diffusion of the Mo self-interstitial along the (114)[1-10] symmetric tilt grain boundary in C11b MoSi2 | PBEsol (remark: not checked against measurements) | E<sub>seg</sub> relative to the same defect in bulk MoSi<sub>2</sub> (negative = bound): -5.67 eV
diffusion of the Si vacancy along the coincidence interface of tetragonal MoSi2(110) with Ti-terminated TiN(111), matched at 4:9 surface cells, rotated by 0.1°, TiN strained by 0.9% and 0.6% | RPBE (remark: the same calculation in r2SCAN missed its lab check; an idealized interface) | E<sub>seg</sub> relative to the same defect in bulk MoSi<sub>2</sub> (negative = bound): -1.32 eV
diffusion of the Si self-interstitial along the coincidence interface of tetragonal MoSi2(110) with Ti(0001), 4:9 lattice match, 0.1° rotation, strains of 2.8% and 2.5% in Ti | r²SCAN (remark: this method missed its lab check; an idealized interface; metastable, as the host can rebuild around the defect; the defect probably lies lower away from the interface) | E<sub>seg</sub> relative to the same defect in bulk MoSi<sub>2</sub> (negative = bound): -5.07 eV
diffusion of the Si self-interstitial along the coincidence interface of tetragonal MoSi2(110) with two sheets of graphene, matched at 4:13 surface cells, rotated by 13.9°, graphene strained by 2.1% and 1.8% | rev-vdW-DF2 (remark: the same calculation in r2SCAN missed its lab check; an idealized interface) | E<sub>seg</sub> relative to the same defect in bulk MoSi<sub>2</sub> (negative = bound): -4.51 eV